DFT results

With r2SCAN meta-GGA, we obtain for Hf on Si's site at the perfect screw dislocation in Si [Fd-3m] (Burgers vector 1/2⟨110⟩, line along ⟨110⟩, core structure: glide set, reconstructed with a double period, one defect per 15.4 Å of line) a nearest-neighbour distance of Hf in the bulk, charge state 0 of 2.58 Å, a Löwdin charge of Hf in the bulk, charge state 0 of 0.87 e and a relaxation volume Ω_rel in the bulk for charge state 0 of 14.7 Å3.